Calculated properties

gaseous InMe(CF3), name: methyl(trifluoromethyl)indium | r²SCAN-D4//ωB97X-D3(BJ) (remark: not checked against measurements) | vertical ionization energy 7.81 eV | adiabatic ionization energy 6.80 eV | vertical electron affinity 1.40 eV | adiabatic electron affinity 1.96 eV | anion vertical detachment energy 2.23 eV
near-interfacial V_O in Si0.75Ge0.25(001)/SiO2/HfO2 (Si0.75Ge0.25 pseudomorphic to Si), 0.3 Å into the Si0.75Ge0.25 from interface 1, the upper (001) face of Si0.75Ge0.25 against SiO2, total charge 0, reaction: among the atoms of Si-Si + HCl, a step that breaks Si-Si and O-H and forms Si-H and Si-H | r2SCAN (remark: one path at one site in one model; a more direct path may be much lower; not checked against measurements) | forward barrier 1.81 eV
low-density a-InGaZnO4 (ρ = 5.53 g/cm³), O atom (bonded to 1 In, 1 Ga and 1 Zn; 2.63 Å from the defect) at interstitial H (charge -1; as H on metal; nearest metals Ga at 1.5 Å, Ga at 2.5 Å, Zn at 2.8 Å, Ga at 3.3 Å and Ga at 3.4 Å) | HSE06 on r²SCAN geometries (remark: such values missed their lab check; a learned potential made the glass; usually not the lowest form at this charge; includes a lasting rearrangement of the glass) | quadrupole coupling C_Q of ¹⁷O 5.11 MHz
intermetallic SrGa2 (space group No. 191), crystal structure from r2SCAN | LAK + Boltzmann transport with a constant mean free path (remark: not checked against measurements) | transverse orbital magnetoresistance Δρ/ρ (averaged over three axes, with field times mean free path at 100 T nm) 0.42 % | transverse orbital magnetoresistance Δρ/ρ (averaged over three axes, with field times mean free path at 1000 T nm) 18 % | longitudinal orbital magnetoresistance Δρ/ρ (averaged over three axes, with field times mean free path at 100 T nm) 0.093 % | longitudinal orbital magnetoresistance Δρ/ρ (averaged over three axes, with field times mean free path at 1000 T nm) 4.2 %
gas-phase oxidative addition Ir(acac)(CO) + N2H4 → Ir(acac)(NH2)2(CO), acac: acetylacetonate | ωB97M-V//ωB97X-D3(BJ) (remark: spin-contaminated) | Eckart tunneling factor at the highest transition state (100 °C) 2.5 | Eckart tunneling factor at the highest transition state (200 °C) 1.8 | Eckart tunneling factor at the highest transition state (300 °C) 1.5 | Eckart tunneling factor at the highest transition state (400 °C) 1.3
CNH2 adsorbed on Al/Co-terminated CoAl(110) | rev-vdW-DF2 (remark: this method missed its lab check) | formation energy (against CH4(g), NH3(g) and H2(g)) 0.61 eV
MoO2Br(ads) on Si-terminated MoSi2(112), tetragonal phase | rev-vdW-DF2 (remark: this method missed its lab check; the surface itself rearranges) | adsorption energy (negative if bound) -4.90 eV | formation energy (against Mo(s), HBr(g), H2O(g) and H2(g)) -3.18 eV
gaseous RuF(CO)2⁺, singlet, cation of: dicarbonylfluororuthenium | ωB97X-D3(BJ) (remark: a ground state's spin is unsure) | Ru-F distance 1.838 Å | Ru-C distance (center to ligand) 1.870 Å | C-Ru-C angle 89 degrees | C-Ru-F angle 98 degrees